First-principles data

| Formula | System | Method | Remark | Result |
|---|---|---|---|---|
| the gas-phase abstraction Ir(acac)(cod) + H → Ir(cyclo[CH2CH2CHCHCH2CHCHCH])(acac) + H2 | acac: acetylacetonate, cod: 1,5-cyclooctadiene | r²SCAN-D4//ωB97X-D3(BJ) | the same calculation in ωB97M-V missed its lab check on activation energies | H(TS) − H(separated reactants) at 298 K on the doublet (S = 1/2) surface -15.1 kJ mol⁻¹ |
| gas-phase reaction GaMe2Cl + H2O → GaMeCl(OH) + CH4 | - | ωB97M-V//PBE0-D3(BJ) | not checked against measurements; the barrier from the reactants' complex may be much higher | one-step enthalpic barrier at 298 K, measured from the isolated reactants 60.4 kJ mol⁻¹; Gibbs free energy of activation at 298 K and 1 bar (one step, relative to separated reactants) 105 kJ mol⁻¹; Gibbs free energy of activation at 500 K and 1 bar (one step, relative to separated reactants) 135 kJ mol⁻¹; Gibbs free energy of activation at 700 K and 1 bar (one step, relative to separated reactants) 165 kJ mol⁻¹ |
| gas-phase reaction Hf(OEt)4 + HF → HfF(OEt)3 + EtOH | - | ωB97M(2)//PBE0-D3(BJ) | not checked against measurements; the reactants first form a complex; the barrier from the reactants' complex may be much higher | one-step enthalpic barrier at 298 K, measured from the isolated reactants -41.8 kJ mol⁻¹ |
| gas-phase reaction AlCl2(O2CH) → AlHCl2 + CO2 | - | ωB97M-V//PBE0-D3(BJ) | not checked against measurements | ΔH‡ (298 K), one step 189.0 kJ mol⁻¹; single-step barrier height in Gibbs free energy at 298 K and 1 bar 186 kJ mol⁻¹; single-step barrier height in Gibbs free energy at 500 K and 1 bar 185 kJ mol⁻¹; single-step barrier height in Gibbs free energy at 700 K and 1 bar 184 kJ mol⁻¹ |
| gas-phase reaction Si(CH3)3(NHSi(CH3)3) + SiH(OSiH3)3 → Si(CH3)3(Si(OSiH3)3) + Si(CH3)3(NH2) | second reactant: a molecular model of a hydride; surface modeled: silica | PW6B95-D3(BJ)//ωB97X-D3(BJ) | not checked against measurements | activation enthalpy ΔH‡ at 298 K for the singlet pathway from isolated reactants 209.7 kJ mol⁻¹ |
| gas-phase silylation Ta((CH3)3CN)(N(CH3)2)3 + SiH4 → Ta((CH3)3CN)(N(CH3)2)2(SiH3) + HN(CH3)2 | - | PW6B95-D3(BJ)//ωB97X-D3(BJ) | not checked against measurements | activation enthalpy ΔH‡ at 298 K for the singlet pathway from isolated reactants 119.6 kJ mol⁻¹ |
| the gas-phase abstraction Ru(acac)2(CO)2 + H → Ru(CH3C(O)CHC(CH2)O)(acac)(CO)2 + H2 | acac: acetylacetonate | PBE0-D3(BJ)//ωB97X-D3(BJ) | the same calculation in ωB97M-V missed its lab check on activation energies | H(TS) − H(separated reactants) at 298 K on the doublet (S = 1/2) surface 15.4 kJ mol⁻¹ |
| gas-phase reaction Ti(NiPr2)4 → TiH(NiPr2)3 + iPrN=CMe2 | - | PBE0-D3(BJ) | not checked against measurements | ΔH‡ (298 K), one step 192.2 kJ mol⁻¹; ΔS^‡ for one step at 298 K, 1 bar 12 J/(mol K) |
| the gas-phase reaction Ta(NEt2)5 → TaH(NEt2)4 + EtN=CHMe | - | r²SCAN-D4//PBE0-D3(BJ) | not checked against measurements | ΔH‡ (298 K), one step 153.6 kJ mol⁻¹ |
| the gas-phase reaction TiCpH(OMe)2 → TiCp(OMe) + MeOH | - | ωB97M-V//PBE0-D3(BJ) | not checked against measurements; spin-contaminated; the products need a change of spin | ΔH‡ (298 K), one step 215.3 kJ mol⁻¹; single-step barrier height in Gibbs free energy at 298 K and 1 bar 210 kJ mol⁻¹; single-step barrier height in Gibbs free energy at 500 K and 1 bar 208 kJ mol⁻¹; single-step barrier height in Gibbs free energy at 700 K and 1 bar 205 kJ mol⁻¹ |
| the gas-phase reaction Mg(iPr-amd)2 + H2O → Mg(OH)(iPr-amd) + HiPr-amd | iPr-amd: N,N'-diisopropylacetamidinato | PBE0-D3(BJ)//ωB97M-V | not checked against measurements; the saddle lies below the separated products; the reactants first form a complex; a lower saddle may have been missed; the barrier from the reactants' complex may be much higher | one-step enthalpic barrier at 298 K, measured from the isolated reactants -46.2 kJ mol⁻¹ |
| formation of OsO2(CH3O)(OH) from OsO4 and CH4 via gas-phase addition | - | r²SCAN-D4//ωB97X-D3(BJ) | not checked against measurements | activation enthalpy ΔH‡ at 298 K for the singlet pathway from isolated reactants 165.3 kJ mol⁻¹ |